The (010) surface of KSnH (P21/m) (13.7 Å film) was studied in sX-LDA, where its calculated energy gap equals 0.39 eV.
Within PBEsol, the (11-20) surface plane of PtNiO2 (R-3m) (slab thickness = 4.3 Å) (remark: not the ground state) is found to have a work function φ of 4.88 eV.
Within HISS, RbLi2BiCl6 (R-3) is found to have a calculated energy gap of 5.16 eV.
Within r²SCAN, HfTaNbWC4 (Cm) is found to have a volume of 11.2 Å3/atom.
Heusler MgNi2In was studied in PBEsol, where its volume equals 14.2 Å3/atom.
Within HSE06, the (10-11) surface of PtAg (P-3m1) (9.3 Å film) is found to have a calculated energy gap of 0.00 eV.
Within BEEF-vdW, MgLa2HfO6 (R-3) is found to have a hole conductivity effective mass (directional harmonic mean) of 1.138 m₀.
MgBeZn2Te4 (Pm) was studied in PET-MAD-S 1.6 (machine-learned potential), where its aggregate shear-wave velocity V_S equals 2.127 km/s and its Θ_D (elastic) equals 232.2 K.